Na₂ZnGe₂S₆ (space group Cc, no. 9) by r²SCAN -> total magnetic moment per atom 0.00 μ_B/atom
MnSi₁₅(CN₂)₈N₁₆ (space group P1, no. 1) by r²SCAN -> V/N 13.0 Å³ per atom
Rb₂NaScBr₆ (space group Fm3̄m, no. 225) by r²SCAN+rVV10 -> total magnetic moment per atom 0.00 μ_B/atom
Sc2Ge3 (space group Immm) by r²SCAN -> shear modulus of elasticity 48 GPa, elastic modulus (E) 123 GPa
Ce₂MgCu₂ (space group P4/mbm, no. 127) by r²SCAN -> mass density 6.12 g/cc, energy above the lowest-energy combination of other phases -6 meV/atom, atomisation energy per atom 3.61 eV atom⁻¹, DOS at EF 0.97 per eV per atom
HfZn₂Al(1 1 0) surface (space group P4/mmm, no. 123) by GGA-PBEsol -> surface formation energy 1.99 J/m^2
Zn₂Ta₂VO₈ (space group C2/c, no. 15) by HSE -> calculated E_gap 2.42 eV
Mg₃Se₂S (space group Cmc2₁, no. 36) by HSE -> calculated Eg^dir 3.85 eV, calculated energy gap including spin-orbit interaction 3.77 eV, mass density 2.90 g/cc, energy above the lowest-energy combination of other phases 7 meV/atom